DFT results

r2SCAN+rVV10 gives La₄AsP₂O (Cmcm) a V_zz(O) of 0.82 ×10²¹ V/m², an EFG asymmetry parameter η at the O site of 0.10, a magnitude of the O quadrupole coupling constant of 0.507 MHz and a maximum oxygen nuclear quadrupole resonance (NQR) frequency of 0.152 MHz.

r²SCAN predicts that CaAg2SiS4 (I222) has a V_zz(Si) of 0.37 ×10²¹ V/m², an EFG asymmetry parameter η at the Si site of 0.31, a V_zz(S) of 9.02 ×10²¹ V/m², an EFG asymmetry parameter η at the S site of 0.65, a magnitude of the S quadrupole coupling constant of 15.1 MHz and a maximum sulfur nuclear quadrupole resonance (NQR) frequency of 8.09 MHz.

r²SCAN predicts that the potassium niobium fluoride KNbF₆ (P4₂/mcm) has a V_zz(K) of 0.67 ×10²¹ V/m², an EFG asymmetry parameter η at the K site of 0.00, a magnitude of the K quadrupole coupling constant of 0.975 MHz, a maximum potassium nuclear quadrupole resonance (NQR) frequency of 0.488 MHz, a V_zz(Nb) of -1.62 ×10²¹ V/m² and an EFG asymmetry parameter η at the Nb site of 0.66.

r²SCAN gives V₄Cr₃Fe₂ intermetallic (P-3m1) a V_zz(Fe) of 0.80 ×10²¹ V/m² and an EFG asymmetry parameter η at the Fe site of 0.00.

r²SCAN gives BaIr₂Al₅ intermetallic (Immm) a V_zz(Ba) of -8.05 ×10²¹ V/m², an EFG asymmetry parameter η at the Ba site of 0.94, a magnitude of the Ba quadrupole coupling constant of 45.9 MHz and a maximum barium nuclear quadrupole resonance (NQR) frequency of 26.1 MHz.

r²SCAN gives YAuOSe (P4/nmm) a V_zz(Y) of 8.35 ×10²¹ V/m², an EFG asymmetry parameter η at the Y site of 0.00, a V_zz(O) of 0.68 ×10²¹ V/m², an EFG asymmetry parameter η at the O site of 0.00, a magnitude of the O quadrupole coupling constant of 0.423 MHz and a maximum oxygen nuclear quadrupole resonance (NQR) frequency of 0.127 MHz.

r²SCAN gives BaPd2AsP (I4/mmm) a V_zz(Ba) of -2.99 ×10²¹ V/m², an EFG asymmetry parameter η at the Ba site of 0.00, a magnitude of the Ba quadrupole coupling constant of 17.0 MHz, a maximum barium nuclear quadrupole resonance (NQR) frequency of 8.52 MHz, a V_zz(As) of 12.6 ×10²¹ V/m² and an EFG asymmetry parameter η at the As site of 0.00.

r²SCAN gives NbAu₂ intermetallic (P6/mmm) a V_zz(Nb) of -3.93 ×10²¹ V/m², an EFG asymmetry parameter η at the Nb site of 0.00, a magnitude of the Nb quadrupole coupling constant of 30.4 MHz and a maximum niobium nuclear quadrupole resonance (NQR) frequency of 5.07 MHz.